Simulation summary

r2SCAN meta-GGA predicts that the Nb₃Pd (321) surface [Pm3̄n] has a work function of 3.91 eV.
r2SCAN meta-GGA gives the (111) surface of HfRh3 [Pm-3m] a work function of 4.53 eV.